crystal; symmetry; case; observed; theory; remark; result
Co5Pd; P-3m1; -2.4% uniaxial strain along [1-100]; -; DFT-PBEsol; -; average volume per atom 11.1 Å³/atom
CuSbS2; Pnma; +1.8% shear strain between [100] and [001]; -; DFT-PBEsol; -; "⟨dNN⟩ 2.321 angstrom; distance from sulfur to the closest atom in its first coordination shell 2.256 angstrom; maximum first-shell S–neighbour separation r_max 2.484 angstrom"
CaCdZnS3; P3m1; -; -; DFT-PBE; -; low-frequency dielectric constant 9.5
SrCaSTe; R3m; -; -; MACE-MPA-0 (machine-learned potential); -; second-order elastic constant C44 31.41 GPa
PtPdSi2; P4/mmm; -; -; PET-OMat-S (machine-learned potential); -; average volume per atom 14.4 Å³/atom
Ce3SnO8; C2/m; -; -; HSE03; -; calculated electronic band gap 3.07 eV
AgCuCoSn; F-43m; at 10 GPa; -; DFT-PBE; doubtful; net spin moment 0.11 μ_B/atom
ordered Sn1.5Ge0.5SiN4; Pm; -; -; DFT-PBEsol; -; "unit-cell parameter a 8.247 angstrom; unit-cell edge length b 3.178 angstrom; lattice parameter c 8.304 angstrom; volumetric mass density 5.193 g/cm³; ⟨dNN⟩ 1.841 angstrom; conventional-cell β 118.7 degrees"
CdHgZnSe3; Imm2; -; -; Stillinger-Weber (force field); -; "GH 25.10 GPa; Young's modulus E in the Hill approximation 65.61 GPa"
Sc2V2PtCu; P4/mmm; at 4 GPa; -; DFT-PBEsol; -; volume strain εV -2.900 %
α-CsCl; Pm-3m; +0.75% biaxial strain in the (111) plane; unstrained CsCl (Pm-3m): band gap = 8.2 eV; B3PW91; -; calculated minimum vertical band gap 7.074 eV
LaNi2Sn2; I4/mmm; -; -; DFT-PBE; -; calculated electronic band gap 0.00 eV
gray Se; -; -; bulk modulus = 9.1 GPa (hexagonal, 298 K); PET-OMat-S (machine-learned potential); -; K0 8 GPa
dolomite-type SrB2SnO6; R-3; -; -; DFT-PBE; -; CBM effective mass 0.66 m₀
Ge; -; -; density = 5.323 g/cm³ (cubic, 298 K), a = 5.657 Å (fcc lattice); DFT-r2SCAN; -; "volumetric mass density 5.272 g/cm³; ⟨dNN⟩ 2.458 angstrom; unit-cell parameter a 5.677 angstrom; Ge-site bond length averaged over the 4 nearest neighbours 2.458 angstrom"
WCr3N4; P-6m2; -0.8% biaxial strain in the (11-20) plane; -; SevenNet-0 (machine-learned potential); -; "energy relative to the unstrained structure 1.667 meV atom⁻¹; average in-plane stress (tensile positive) -3.667 GPa"